{"formula": "LiMgPtSb", "sg": "F-43m", "case": "(210) surface", "xc": "r2SCAN+rVV10", "surface energy σ [J m⁻²]": 0.71}
{"formula": "Cs4RbF5", "sg": "I4/m", "xc": "r²SCAN", "self-trapping energy of the hole polaron [eV]": 1.06, "self-trapped hole (STH) level above E_v [eV]": 4.10}
{"formula": "Sc4O4SeS", "sg": "P-6m2", "xc": "r2SCAN+rVV10", "atomic volume [Å³/atom]": 13.8}
{"formula": "hP12-WB2", "sg": "P63/mmc", "expt.": "WB2 (hexagonal): density = 12.75 g/cm³", "xc": "r²SCAN", "mass per unit volume [g cm⁻³]": 12.45, "energy relative to the most stable decomposition products [meV atom⁻¹]": 34, "cohesive energy [eV atom⁻¹]": 7.12, "D(E_F) [per eV per atom]": 0.25}
{"formula": "rorisite (CaClF)", "sg": "P4/nmm", "xc": "r²SCAN", "mass per unit volume [g cm⁻³]": 3.06, "energy relative to the most stable decomposition products [meV atom⁻¹]": -28, "cohesive energy [eV atom⁻¹]": 4.94}
{"formula": "(001) TiCl2F2 surface", "sg": "I4/mmm", "xc": "r2SCAN+rVV10", "semi-local DFT ionization potential (IP) [eV]": 8.41, "electron affinity (semilocal DFT) [eV]": 6.89}
{"formula": "TiN gate on 2.8 nm HfO2 over a 0.7 nm SiO2 interlayer (3 O-plane and 4 contact-plane sites vacant, 4 C incorporated in the second plane)", "xc": "Tsu-Esaki tunnelling with the PBEsol/HSE06 barrier and PBEsol band mass", "log10 of the gate leakage current density [A/cm²]": -10.7}
{"formula": "(0001) Na2ThP2 surface", "sg": "P-3m1", "xc": "r2SCAN+rVV10", "ionization energy [eV]": 2.58}
{"formula": "TbNi2Sb2", "sg": "P4/nmm", "xc": "r²SCAN", "remark": "4f moments left out", "magnetic moment per atom [μ_B/atom]": 0.00}
{"formula": "NbMoAs2S4", "sg": "P2/m", "xc": "r²SCAN", "formation energy [eV atom⁻¹]": -0.78}
{"formula": "(111) CsIn3Br4 surface", "sg": "Pmmn", "xc": "r2SCAN+rVV10", "surface energy σ [J m⁻²]": 0.19}
{"formula": "CaLaIr2P", "sg": "C2", "xc": "r²SCAN", "formation energy [eV atom⁻¹]": -0.91}
{"formula": "Te–Al pair in 4-µm-thick silicon with a doping concentration of 5×10¹⁴ cm⁻³", "xc": "VASP (PBE, one k-point)", "first defect level above the valence band maximum [eV]": 0.834, "E_C − E_T of the last level [eV]": 0.321, "log10 of the dark current density [A/cm²]": -19.3}
{"formula": "Si: silicon with 3 P added and 4 Si removed, in charge state +1, structure 6c9660", "xc": "Our DFT code (PBEsol)", "energy relative to the starting structure [eV]": -0.31}
{"formula": "MgGa2Se4", "sg": "I-42m", "case": "(101) surface", "xc": "HSE06, with the vacuum from r2SCAN+rVV10", "ionisation energy (IE) of the most stable crystal face calculated with HSE06 [eV]": 6.77, "depth of the HSE06 conduction band minimum below the vacuum level [eV]": 4.56}
{"formula": "WP2", "sg": "Cmc21", "expt.": "density = 9.17 g/cm³ (MoP2 type)", "xc": "r2SCAN+rVV10", "mass per unit volume [g cm⁻³]": 9.26, "energy relative to the most stable decomposition products [meV atom⁻¹]": -51, "cohesive energy [eV atom⁻¹]": 5.59, "D(E_F) [per eV per atom]": 0.18}
{"formula": "LiBe4AlN4", "sg": "P2/m", "case": "nitrogen vacancy", "xc": "the study of a defect in DD-RSH-CAM (on r2SCAN's structures)", "E_C − E_D of the anion vacancy (DD-RSH-CAM) [eV]": 1.50, "E_A − E_VBM of the defect (DD-RSH-CAM) [eV]": 5.06, "DD-RSH-CAM energy separation between the deepest defect level and the nearer of the VBM and CBM [eV]": 1.67}
{"formula": "NbOF3", "sg": "R32", "xc": "r2SCAN+rVV10", "formation energy [eV atom⁻¹]": -3.23}
{"formula": "full-Heusler Pd2MnGe", "xc": "r²SCAN", "atomic volume [Å³/atom]": 14.8}
{"formula": "TiSe3", "sg": "P21/m", "xc": "vdW-DF-cx", "formation energy [eV atom⁻¹]": -0.71}
{"formula": "BaThSb", "sg": "I4/mmm", "xc": "r2SCAN+rVV10", "atomic volume [Å³/atom]": 36.3}
{"formula": "(20-21) ThRu3Si2 surface", "sg": "P6/mmm", "xc": "r2SCAN+rVV10", "surface energy σ [J m⁻²]": 2.25}
{"formula": "Li2CdSnSe4", "sg": "Pmn21", "xc": "r2SCAN+rVV10", "hydrogenic donor ionization energy E_D [meV]": 49.24, "orbit radius of a donor electron in the hydrogenic model [Å]": 18.2, "static permittivity ε_s in the screened Coulomb potential of a point charge": 8.1}
{"formula": "gamma-CuI", "expt.": "electronic permittivity = 5.5 (zincblende)", "xc": "r²SCAN", "optical dielectric constant calculated with r2SCAN": 5.74}